First-principles data

r2SCAN+rVV10 gives the band of the symmetric N-C stretch of CH3 bonded to N (3 modes per cell) at the reacting site after the step N-H* + Hf(NMe2)4 → N-Hf(NMe2)3* + HNMe2 on β-Si3N4(0001) with 6.0 NH2 and 6.0 NH per nm² (1.5 nm² cell) (remark: such values missed their lab check in r2SCAN+rVV10; the product may have lower forms) a harmonic wavenumber of the band's lowest mode of 962 cm-1 and a harmonic wavenumber of the band's highest mode of 997 cm-1.